According to transition-state theory with Eckart tunneling on PW6B95-D3(BJ)//ωB97X-D3(BJ), the gas-phase reaction Ir(CH$_{2}$CHCH$_{2}$)(CO)$_{3}$ + HCOOH → Ir(HCOO)(CO)$_{3}$ + CH$_{3}$CHCH$_{2}$ (remark: the same calculation in ωB97M-V missed its lab check on rates) has a log10 k at 100 °C (high-pressure limit, k in cm³ molecule⁻¹ s⁻¹) of -28.3, a log10 k at 200 °C (high-pressure limit, k in cm³ molecule⁻¹ s⁻¹) of -25.4, a log10 k at 300 °C (high-pressure limit, k in cm³ molecule⁻¹ s⁻¹) of -23.5 and a log10 k at 400 °C (high-pressure limit, k in cm³ molecule⁻¹ s⁻¹) of -22.1.